When a C atom (bonded to H and 2 C; C-C 1.35 to 1.50 Å) of gaseous 1-methylcyclopentadiene (MeCpH) (isolated gas-phase molecule) is calculated with r2SCAN+rVV10, the bond length C-H is 1.08 Å.

We ran r2SCAN+rVV10 on a C atom (bonded to 2 H, and to O of the surface) of intact adsorbed CH2 on hydroxylated alpha-phase Al2O3 (0001) with 15.3 × 10¹⁴ bridging OH groups per cm² (surface coverage 0.73 nm⁻²) (remark: at best metastable, as a reacted form is lower) and found that its bond length C-H is 1.10 Å, its bond length C-O (to the surface) is 1.56 Å and its height above the adsorbate-free surface's top heavy atom is 1.5 Å.

We ran r2SCAN+rVV10 on a C atom (in C2H4O; bonded to H, O and C, and to O of the surface) of reacted MeCHO (inserted into a surface Si-O bond) on dried amorphous SiO2, with strained, exposed Si and 1.4 free OH per nm² (coverage 0.69 per nm²) (remark: one small patch, and a learned potential made the glass; the surface is metastable, as it has a lower form; other products may be lower) and found that its bond length C-H is 1.10 Å, its bond length C-O is 1.43 Å, its bond length C-C is 1.50 Å, its bond length C-O (to the surface) is 1.41 Å and its height above the adsorbate-free surface's top heavy atom is -0.6 Å.

When a C atom (bonded to 3 H and N; one of 8 alike) of intact adsorbed Hf(NMe2)4 on bare Mo(110) (coverage 0.89 per nm²) is calculated with r2SCAN+rVV10, the bond length C-H is 1.10 Å, the bond length C-N is 1.45 Å and the height above the adsorbate-free surface's top heavy atom is 5.4 Å.

When a C atom (in C6H5S; bonded to H and 2 C, and to Ru of the surface; C-C 1.43 to 1.44 Å, C-surface Ru 2.55 Å; one of 2 alike) of reacted PhSH (split into C6H5S (on Ru) and H (on Ru)) on clean Ru(0001) (surface coverage 0.99 nm⁻²) is calculated with r2SCAN+rVV10 (remark: other products may be lower), the bond length C-H is 1.09 Å and the height above the adsorbate-free surface's top heavy atom is 2.2 Å.

When a C atom (bonded to 3 H and Si; one of 6 alike) of intact adsorbed SiMe3(NHSiMe3) on bare, unpassivated (110) RuAl (surface coverage 1.00 nm⁻²) is calculated with r2SCAN+rVV10 (remark: at best metastable, as a reacted form is lower), the bond length C-H is 1.09 Å, the bond length C-Si is 1.87 Å and the height above the adsorbate-free surface's top heavy atom is 5.8 Å.

We ran r2SCAN+rVV10 on a C atom (bonded to 3 H and C; one of 2 alike) of intact adsorbed AlMe2(OiPr) on Si-terminated bare CoSi2(111) surface (outermost trilayer Si-Co-Si) (surface coverage 0.91 nm⁻²) (remark: at best metastable, as a reacted form is lower) and found that its bond length C-H is 1.09 Å, its bond length C-C is 1.51 Å and its height above the adsorbate-free surface's top heavy atom is 3.4 Å.

We ran r2SCAN+rVV10 on a C atom (bonded to 2 H and 2 C; C-C 1.50 Å) of gaseous 1-ethylcyclopentadiene (EtCpH) (isolated gas-phase molecule) and found that its bond length C-H is 1.10 Å.

We ran r2SCAN+rVV10 on a C atom (bonded to 3 H and C; one of 8 alike) of gaseous tetrakis(diethylamido)zirconium (Zr(NEt2)4) (isolated molecule) and found that its bond length C-H is 1.09 Å and its bond length C-C is 1.53 Å.

We ran r2SCAN+rVV10 on a C atom (in C8H13Pt; bonded to H, 2 C and Pt) of reacted Pt(MeCp)Me3 (split into C8H13Pt (on W) and CH3 (on W)) on clean W(110) (surface coverage 0.88 nm⁻²) (remark: other products may be lower) and found that its bond length C-H is 1.08 Å, its shortest bond length C-C is 1.39 Å, its longest bond length C-C is 1.46 Å, its bond length C-Pt is 2.28 Å and its height above the adsorbate-free surface's top heavy atom is 3.7 Å.

When a C atom (in CH3O3S; bonded to 3 H and S) of reacted MeSO3H (split into CH3O3S (on Zr) and H (on O)) on hydroxylated m-ZrO2(-111) at a bridging OH coverage of 4.5 nm⁻² (surface coverage 0.75 nm⁻²) is calculated with r2SCAN+rVV10 (remark: other products may be lower), the bond length C-H is 1.09 Å, the bond length C-S is 1.76 Å and the height above the adsorbate-free surface's top heavy atom is 2.8 Å.

When a C atom (in C3H12HfN3; bonded to 3 H and C) of the adsorbed product of the step N-Hf(NH2)(NEtMe)2* + NH3 → N-Hf(NH2)2(NEtMe)* + HNEtMe (earlier: Hf(NEtMe)4 binds at N-H and loses NEtMe as HNEtMe, then NH3 replaces the grafted group's NEtMe with NH2, releasing HNEtMe) on β-Si3N4 (0001) with surface densities of 6.0 nm⁻² for NH2 and 6.0 nm⁻² for NH (surface coverage 0.67 nm⁻²) is calculated with r2SCAN+rVV10 (remark: the product may have lower forms), the bond length C-H is 1.09 Å, the bond length C-C is 1.52 Å and the height above the adsorbate-free surface's top heavy atom is 2.2 Å.

We ran r2SCAN+rVV10 on a C atom (bonded to H, C and N; one of 2 alike) of intact adsorbed 1,3-dimethylimidazol-2-ylidene on H-terminated Si0.5Ge0.5(100)-(2×1) (one H per dimer atom) (surface coverage 0.82 nm⁻²) (remark: one random arrangement of the alloy; at best metastable, as a reacted form is lower; a bond of the surface opens) and found that its bond length C-H is 1.08 Å, its bond length C-C is 1.36 Å, its bond length C-N is 1.37 Å and its height above the adsorbate-free surface's top heavy atom is 4.0 Å.

We ran r2SCAN+rVV10 on a C atom (in C2H5; bonded to 3 H and C) of reacted ZnEt2 (split into C2H5Zn (on Ni and Si) and C2H5 (on Si)) on pristine NiSi(010) in the Pnma setting with b as the smallest lattice parameter (surface coverage 0.44 nm⁻²) (remark: the thin slab distorts; the surface is metastable, as it has a lower form; other products may be lower) and found that its bond length C-H is 1.09 Å, its bond length C-C is 1.53 Å and its height above the adsorbate-free surface's top heavy atom is 2.6 Å.

We ran r2SCAN+rVV10 on a C atom (bonded to 3 H and Si; one of 3 alike) of intact adsorbed SiMe3(NMe2) on hydroxylated anatase TiO2(001), with 4.7 terminal OH per nm² (coverage 0.78 per nm²) (remark: the real surface's full reconstruction is left out; at best metastable, as a reacted form is lower) and found that its bond length C-H is 1.09 Å, its bond length C-Si is 1.86 Å and its height above the adsorbate-free surface's top heavy atom is 1.6 Å.

When a C atom (in C10H10ClHf; bonded to H, 2 C and Hf; one of 10 alike) of the adsorbed product of the step O-H* + HfCp2Cl2 → O-Hf(C5H5)2Cl* + HCl on hydroxylated monoclinic HfO2 (-111) facet with 2.3 terminal OH and 2.3 μ-OH groups per nm² (surface coverage 0.76 nm⁻²) is calculated with r2SCAN+rVV10 (remark: the product may have lower forms), the bond length C-H is 1.08 Å, the shortest bond length C-C is 1.40 Å, the longest bond length C-C is 1.42 Å, the bond length C-Hf is 2.53 Å and the height above the adsorbate-free surface's top heavy atom is 3.2 Å.

When a C atom (bonded to 3 H and C; one of 2 alike) of gaseous 1-methoxy-2-methyl-2-propanol (Hmmp) (isolated gas-phase molecule) is calculated with r2SCAN+rVV10, the bond length C-H is 1.09 Å and the bond length C-C is 1.53 Å.

When a C atom (in C5H5Mg; bonded to H, 2 C and Mg; one of 5 alike) of the adsorbed product of the step O-H* + MgCp2 → O-Mg(C5H5)* + CpH on MgO with a hydroxylated (111) face carrying bridging OH at an areal density of 13.1 nm⁻² (surface coverage 1.09 nm⁻²) is calculated with r2SCAN+rVV10 (remark: the product may have lower forms), the bond length C-H is 1.08 Å, the shortest bond length C-C is 1.41 Å, the longest bond length C-C is 1.42 Å, the bond length C-Mg is 2.43 Å and the height above the adsorbate-free surface's top heavy atom is 3.4 Å.

When a C atom (bonded to 3 H and C; one of 4 alike) of gaseous tetraethoxozirconium (Zr(OEt)4) (isolated molecule) is calculated with r2SCAN+rVV10, the bond length C-H is 1.09 Å and the bond length C-C is 1.52 Å.

We ran r2SCAN+rVV10 on a C atom (in C4H12NSi; bonded to 3 H and Si; one of 2 alike) of reacted SiMe3(NMe2) (split into C4H12NSi (on Ir and O) and CH3 (on O)) on Ir(111), with a quarter layer of O in fcc hollows (2×2) (coverage 0.98 per nm²) (remark: other products may be lower) and found that its bond length C-H is 1.09 Å, its bond length C-Si is 1.85 Å and its height above the adsorbate-free surface's top heavy atom is 2.2 Å.

We ran r2SCAN+rVV10 on a C atom (bonded to H, O and 2 C) of intact adsorbed iPrOH on bare amorphous InGaZnO4 (coverage 0.86 per nm²) (remark: one small patch, and a learned potential made the glass) and found that its bond length C-H is 1.09 Å, its bond length C-O is 1.46 Å, its bond length C-C is 1.51 Å and its height above the adsorbate-free surface's top heavy atom is 1.4 Å.

We ran r2SCAN+rVV10 on a C atom (in C2H6Al; bonded to 3 H and Al; one of 2 alike) of reacted AlMe3 (split into C2H6AlCl (with Cl from the slab, with no bond to the surface) and CH3 (on Si)) on chlorine-passivated Si(100)-2×1 surface with a single Cl on every dimer atom (surface coverage 0.85 nm⁻²) (remark: other products may be lower) and found that its bond length C-H is 1.09 Å, its bond length C-Al is 1.94 Å and its height above the adsorbate-free surface's top heavy atom is 3.2 Å.

We ran r2SCAN+rVV10 on a C atom (bonded to H and 2 C; C-C 1.38 to 1.39 Å; one of 2 alike) of intact adsorbed pyridine on bare, unpassivated (10-10) AlN (surface coverage 1.08 nm⁻²) and found that its bond length C-H is 1.08 Å and its height above the adsorbate-free surface's top heavy atom is 4.0 Å.

When a C atom (bonded to 3 H and C; one of 4 alike) of gaseous diisopropylamine (HNiPr2) (isolated gas-phase molecule) is calculated with r2SCAN+rVV10, the bond length C-H is 1.09 Å and the bond length C-C is 1.52 Å.

We ran r2SCAN+rVV10 on a C atom (in C3H5O2; bonded to 3 H and C) of reacted EtCOOH (split into C3H5O2 (on Ti) and H (on Ti)) on bare TiN(100) (coverage 0.86 per nm²) (remark: other products may be lower) and found that its bond length C-H is 1.09 Å, its bond length C-C is 1.52 Å and its height above the adsorbate-free surface's top heavy atom is 4.7 Å.

When a C atom (bonded to 2 H, N and C; one of 3 alike) of gaseous (tert-butylimido)tris(ethylmethylamido)tantalum (Ta(NtBu)(NEtMe)3) (isolated gas-phase molecule) is calculated with r2SCAN+rVV10, the bond length C-H is 1.10 Å, the bond length C-N is 1.45 Å and the bond length C-C is 1.52 Å.

When a C atom (bonded to 3 H and C; C-C 1.54 Å; the higher in binding energy of 2 such; one of 2 alike) of gaseous 2,2,6,6-tetramethyl-3,5-heptanedione (enol) (Hthd) (isolated molecule) is calculated with r2SCAN+rVV10, the bond length C-H is 1.09 Å.

When a C atom (bonded to H and 2 C) of gaseous acetylacetone (enol) (Hacac) (isolated gas-phase molecule) is calculated with r2SCAN+rVV10, the bond length C-H is 1.08 Å, the shortest bond length C-C is 1.38 Å and the longest bond length C-C is 1.43 Å.

When a C atom (bonded to 3 H and C; one of 2 alike) of gaseous chlorodiethylaluminium (AlEt2Cl) (isolated molecule) is calculated with r2SCAN+rVV10, the bond length C-H is 1.09 Å and the bond length C-C is 1.53 Å.

When a C atom (bonded to H, 2 C and Co; one of 5 alike) of intact adsorbed CoCp(CO)2 on clean Cu(111) (surface coverage 1.14 nm⁻²) is calculated with r2SCAN+rVV10, the bond length C-H is 1.08 Å, the shortest bond length C-C is 1.42 Å, the longest bond length C-C is 1.43 Å, the bond length C-Co is 2.18 Å and the height above the adsorbate-free surface's top heavy atom is 3.0 Å.